First-principles data

DFT (r2SCAN) run on HfCoPdZn (F-43m) finished: imaginary part of the dielectric constant due to interband transitions at 0.5 eV = 47, imaginary part of the dielectric constant due to interband transitions at 0.75 eV = 37, imaginary part of the dielectric constant due to interband transitions at 1 eV = 30, imaginary part of the dielectric constant due to interband transitions at 1.25 eV = 29, imaginary part of the dielectric constant due to interband transitions at 1.5 eV = 24, imaginary part of the dielectric constant due to interband transitions at 2 eV = 17
DFT (r2SCAN) run on YTiGe4 (Amm2) finished: imaginary part of the dielectric constant due to interband transitions at 3 eV = 19, imaginary part of the dielectric constant due to interband transitions at 5 eV = 13